ordered Ge0.5Si0.5O2 (No. 20), N incorporated on the O sublattice (NO) (site 1 of 2), with 6.25% nitrogen by mBJ → calculated energy of the lowest unoccupied state relative to the highest occupied state 5.067 eV